First-principles data

According to r2SCAN+rVV10, the reaction Ru(tmm)(CO)3 → C7H5O3Ru* + H* (by C-H scission; Ru(tmm)(CO)3 = tricarbonyl(trimethylenemethane)ruthenium) at a full inhibitor layer of p-toluidine (bound by toluidine → C7H8N* + ½ H2; 1.9 per nm²) on bare Ru(0001) (1.57 nm² cell) (remark: not checked against measurements; no path to this product was searched; the inhibitors move aside, over an unknown barrier) has a reaction energy with the products still adsorbed, referenced to the separated reactants of -2.06 eV.
According to r2SCAN+rVV10, the reaction MoCl5 → MoCl4* + Cl* at a full inhibitor layer of phenol (bound by phenol → C6H5O* + ½ H2; 2.7 per nm²), less one molecule per cell, on bare W(110) slab (cell footprint 1.48 nm²) has a transition-state Bader charge of the reacting W atom of 0.28 e, a transition-state Bader charge of the reacting Mo atom of 1.21 e and a transition-state Bader charge of the reacting Cl atom of -0.61 e.
According to transition-state theory on r2SCAN+rVV10, (cyclopentadienyl)tris(dimethylamido)hafnium adsorbed on monoclinic HfO2(-111) hydroxylated to 2.3 OH/nm² at terminal sites and 2.3 OH/nm² at bridging sites (cell footprint 1.31 nm², gas pressure set to 10 Pa) (remark: not checked against measurements) has a log10 of the equilibrium fractional coverage by the intact molecule at 250 °C, ignoring reactions of -5.2.
According to transition-state theory on optB88-vdW//r2SCAN+rVV10, the reaction Ru(cymene)(chd) → Ru(cymene)* + chd* (Ru(cymene)(chd) = (1,3-cyclohexadiene)(p-cymene)ruthenium) at a full inhibitor layer of acetylacetone (enol) (bound by Hacac → C5H7O2* + ½ H2; 3.4 per nm²), less one molecule per cell, on clean TiN(100) (cell footprint 1.78 nm², gas pressure set to 10 Pa) (remark: not checked against measurements; from a constrained structure, not a true saddle; its electronic state is in doubt; the final products' energy is unknown; with estimated vibrations) has a log10 of the net rate per site in s⁻¹ at 150 °C, ignoring competing reactions of -52.3, a log10 of the net rate per site in s⁻¹ at 250 °C, ignoring competing reactions of -42.8 and a log10 of the net rate per site in s⁻¹ at 350 °C, ignoring competing reactions of -36.3.